Calculated properties

r²SCAN run on Sr2RuZnO6 in C2/m, Al substituting for Zn, 1 in 4 finished: lattice parameter a = 9.584 Å, cell length b = 5.525 Å, lattice parameter c = 5.571 Å, average distance from the dopant site to its 6 nearest neighbors = 1.934 Å, ΔV_atom/V_atom = -1.679 %
r²SCAN run on pseudobrookite-type Al₂TiO₅, Zn incorporated on the Al sublattice, 1 in 12 finished: lattice parameter a = 3.599 Å, cell length b = 9.378 Å, lattice parameter c = 9.740 Å, average distance from the dopant site to its 6 nearest neighbors = 2.030 Å, ΔV_atom/V_atom = 1.250 %
HSE06 run on Ba₂ZnO₂Cl₂ in No. 12, Cd incorporated on the Zn sublattice, 1 in 6 finished: lattice parameter a = 11.77 Å, cell length b = 4.173 Å, lattice parameter c = 7.873 Å, average distance from the dopant site to its 2 nearest neighbors = 2.003 Å, ΔV_atom/V_atom = 0.693 %
r²SCAN run on CsRbHgF₆ in No. 156 finished: lattice parameter a = 6.185 Å, lattice parameter c = 4.982 Å